Simulation summary

Within rVV10, 1T-NbTe2 [P-3m1, no. 164] is found to have a lowest optical phonon at the zone centre (negative if imaginary) of 103.2 cm⁻¹.

Within DFT (PBEsol), trigonal ordered In0.5Ga0.5P0.5As0.5 [P3m1, no. 156] (+1.6% biaxial strain in (10-10), no Poisson relaxation) is found to have a lowest optical phonon at the zone centre (negative if imaginary) of 33.81 cm⁻¹.

Within GFN1-xTB (tight binding), cubic NiSi2 [Fm-3m, no. 225] (+2.4% (111) biaxial strain) is found to have a lowest optical phonon at the zone centre (negative if imaginary) of 150.4 cm⁻¹.

tetragonal ordered Al2Sb0.5As0.5Bi [I-4, no. 82] was studied in MACE-MPA-0 (machine-learned potential), where its lowest optical phonon at the zone centre (negative if imaginary) equals 60.80 cm⁻¹.

Within MACE-MPA-0 (machine-learned potential), orthorhombic Mo2IrNi [Cmmm, no. 65] is found to have a lowest optical phonon at the zone centre (negative if imaginary) of 76.79 cm⁻¹.

Within GFN1-xTB (tight binding), rhombohedral Pb3SnTe4 [R-3m, no. 166] is found to have a lowest optical phonon at the zone centre (negative if imaginary) of 50.05 cm⁻¹.

Within PET-MAD-S 1.6 (machine-learned potential), orthorhombic Ti2PtCuAl4 [Amm2, no. 38] is found to have a lowest optical phonon at the zone centre (negative if imaginary) of 108.1 cm⁻¹.

rhombohedral ordered GeSe0.5Te0.5 [R3m, no. 160] was studied in rev-vdW-DF2, where its lowest optical phonon at the zone centre (negative if imaginary) equals 48.71 cm⁻¹.

tetragonal Mn4Pd3Ni [P4/mmm, no. 123] was studied in r2SCAN meta-GGA, where its lowest optical phonon at the zone centre (negative if imaginary) equals 76.37 cm⁻¹.

Within vdW-DF2, rhombohedral Cs2AuBr [R-3m, no. 166] is found to have a lowest optical phonon at the zone centre (negative if imaginary) of 45.91 cm⁻¹.

monoclinic SnPbScI7 [Cm, no. 8] was studied in DFT (PBEsol), where its lowest optical phonon at the zone centre (negative if imaginary) equals 13.91 cm⁻¹, its mean electronic relative permittivity equals 7.192 and its long-wavelength refractive index (mean over directions) equals 2.682.

Within r2SCAN meta-GGA, rhombohedral Ba3Sb2O8 [R-3m, no. 166] (+1.2% (0001) biaxial strain) is found to have a lowest optical phonon at the zone centre (negative if imaginary) of -49.68 cm⁻¹.